DFT results

* Ga3As3H2, ultrathin sheet, on the lattice of Ga3P3H2: HSE06@PBE calculated lowest direct bandgap 2.074 eV